r2SCAN+U run on cubic In2Ni2O7 in Fd-3m, No. 227 finished: energy of formation = -1.29 eV per atom
r²SCAN run on Mg2SnGeP4 in I-4 finished: energy of formation = -0.40 eV per atom
r²SCAN run on monoclinic BiErO4 in P2/c, No. 13 finished: energy of formation = -2.24 eV per atom
r²SCAN run on trigonal CS2Sc3 in P-3m1, No. 164 finished: energy of formation = -1.74 eV per atom
r²SCAN run on rhombohedral Pt16S15Sn16 in R3, No. 146 finished: energy of formation = -0.61 eV per atom
r²SCAN run on Sc2GeSiO2 in P-4m2 finished: energy of formation = -2.22 eV per atom
r²SCAN run on hexagonal AgCl in P63/mmc, No. 194 finished: energy of formation = -0.64 eV per atom [measured: AgCl (cerargyrite, Fm-3m): formation enthalpy -127.07 kJ/mol (298 K)]
r²SCAN run on tetragonal CV2 in P42/mnm, No. 136 finished: energy of formation = -0.51 eV per atom [measured: CV2 (phase not stated): formation enthalpy -147.5 kJ/mol (298 K)]
r2SCAN+D4 run on rhombohedral C3Cl2Hf2Zr2 in R-3m, No. 166 finished: energy of formation = -1.46 eV per atom
r2SCAN+rVV10 run on Cs4Si4Te3Se7 in P213 finished: energy of formation = -0.85 eV per atom
r2SCAN+rVV10 run on trigonal RbRhTe2 in P-3m1, No. 164 finished: energy of formation = -0.72 eV per atom
r2SCAN+rVV10 run on Cs2HgCd4SnSe8 in C2/c finished: energy of formation = -0.82 eV per atom
r²SCAN run on trigonal Br2PTb2 in P-3m1, No. 164 finished: energy of formation = -2.04 eV per atom
r²SCAN run on NaAlTe2 in C2/c finished: energy of formation = -0.83 eV per atom
r²SCAN run on tetragonal Ag4BaMg2 in I4/mmm, No. 139 finished: energy of formation = -0.21 eV per atom
r2SCAN+rVV10 run on trigonal HgTe5 in P3221, No. 154 finished: energy of formation = -0.04 eV per atom